First-principles data

β-arsenic tritelluride, Br substituting for As, 1 out of 14 | mBEEF (remark: doubtful: it includes the strain energy of another functional's geometry) | substitution energy 1.04 eV